## RuMnAs (space group P-62m, #189)
DFT (r2SCAN) results
mean imaginary part of the interband dielectric function from 800 to 2500 nm: 22

## La3Ge5 (space group Cmcm, #63)
DFT (r2SCAN) results
mean imaginary part of the interband dielectric function from 800 to 2500 nm: 31

## BiCa6O8 (space group Fm-3m, #225)
DFT (r2SCAN) results
mean imaginary part of the interband dielectric function from 800 to 2500 nm: 0.00

## SnAg5 (space group C2, #5)
DFT (r2SCAN) results
mean imaginary part of the interband dielectric function from 800 to 2500 nm: 56

## NiFe (space group I4_1/amd, #141)
DFT (r2SCAN) results
mean imaginary part of the interband dielectric function from 800 to 2500 nm: 26

## PtIr2Nb (space group P4/mmm, #123)
DFT (r2SCAN) results
mean imaginary part of the interband dielectric function from 800 to 2500 nm: 30

## Mn5V4Sc (space group P4/mmm, #123)
DFT (r2SCAN) results
mean imaginary part of the interband dielectric function from 800 to 2500 nm: 27

## InNi4La2As3 (space group P-4m2, #115)
DFT (r2SCAN) results
mean imaginary part of the interband dielectric function from 800 to 2500 nm: 24

## Al4MoW2Ge2 (space group C2, #5)
DFT (r2SCAN) results
mean imaginary part of the interband dielectric function from 800 to 2500 nm: 19

## Sn3Ag2Y2 (space group Cmcm, #63)
DFT (r2SCAN) results
mean imaginary part of the interband dielectric function from 800 to 2500 nm: 27

## PdCu2Au (space group Pmmn)
DFT (r2SCAN) results
mean imaginary part of the interband dielectric function from 800 to 2500 nm: 18

## CoNbP2 (space group Pnma, #62)
DFT (r2SCAN) results
mean imaginary part of the interband dielectric function from 800 to 2500 nm: 28

## PdMg5 (space group P-62m, #189)
DFT (r2SCAN) results
mean imaginary part of the interband dielectric function from 800 to 2500 nm: 25

## Ga2PtHf (space group Cmcm, #63)
DFT (r2SCAN) results
mean imaginary part of the interband dielectric function from 800 to 2500 nm: 22

## In3Ni2 (space group P-3m1, #164)
DFT (r2SCAN) results
mean imaginary part of the interband dielectric function from 800 to 2500 nm: 17

## AgPd3Mg2 (space group Cmmm, #65)
DFT (r2SCAN) results
mean imaginary part of the interband dielectric function from 800 to 2500 nm: 20

## ScHf3N (space group Pmn21)
DFT (r2SCAN) results
mean imaginary part of the interband dielectric function from 800 to 2500 nm: 34

## Be3Au4 (space group I4/mmm, #139)
DFT (r2SCAN) results
mean imaginary part of the interband dielectric function from 800 to 2500 nm: 28

## ZnCaGe (space group P6_3/mmc, #194)
DFT (r2SCAN) results
mean imaginary part of the interband dielectric function from 800 to 2500 nm: 12

## InSc2P (space group R-3m, #166)
DFT (r2SCAN) results
mean imaginary part of the interband dielectric function from 800 to 2500 nm: 15

## Au3Ag2Ge (space group P2_1/m, #11)
DFT (r2SCAN) results
mean imaginary part of the interband dielectric function from 800 to 2500 nm: 40

## AuMg2SrGe (space group I4mm, #107)
DFT (r2SCAN) results
mean imaginary part of the interband dielectric function from 800 to 2500 nm: 12

## Y2Rh5ZnB2 (space group P4/mbm)
DFT (r2SCAN) results
mean imaginary part of the interband dielectric function from 800 to 2500 nm: 27

## ZnIr4Ca2As3 (space group P-4m2, #115)
DFT (r2SCAN) results
mean imaginary part of the interband dielectric function from 800 to 2500 nm: 31

## Hf4AuSi4 (space group C2/m)
DFT (r2SCAN) results
mean imaginary part of the interband dielectric function from 800 to 2500 nm: 31

## Sr5Si6 (space group Cmmm, #65)
DFT (r2SCAN) results
mean imaginary part of the interband dielectric function from 800 to 2500 nm: 15

## Tl5Te3 (space group I4/mcm, #140)
r2SCAN+rVV10 results
mean imaginary part of the interband dielectric function from 800 to 2500 nm: 11

## BiLa3NSe (space group P2_1/m, #11)
r2SCAN+rVV10 results
mean imaginary part of the interband dielectric function from 800 to 2500 nm: 6.4

## SnRhHo (space group P-62m, #189)
DFT (r2SCAN) results
mean imaginary part of the interband dielectric function from 800 to 2500 nm: 21

## Pd4Nb5P4 (space group I4/m, #87)
DFT (r2SCAN) results
mean imaginary part of the interband dielectric function from 800 to 2500 nm: 41

## ZnRh2Si (space group P4/mmm, #123)
DFT (r2SCAN) results
mean imaginary part of the interband dielectric function from 800 to 2500 nm: 19

## AuPtNi2 (space group P4/mmm, #123)
DFT (r2SCAN) results
mean imaginary part of the interband dielectric function from 800 to 2500 nm: 52